{"formula": "low-density a-InGaZnO4 (ρ = 5.53 g/cm³)", "case": "Zn atom (bonded to 4 O; to 5 O without the defect; 2.51 Å from the defect) at an O vacancy (charge 0; the missing O was bonded to 2 Ga and 3 Zn; nearest metals Zn at 1.7 Å, Ga at 1.7 Å, Ga at 2.3 Å, Zn at 2.4 Å and Zn at 2.5 Å)", "xc": "HSE06 on r2SCAN geometries", "remark": "such values missed their lab check; a learned potential made the glass", "⁶⁷Zn quadrupole coupling C_Q (eQV_zz/h) [MHz]": 15.8}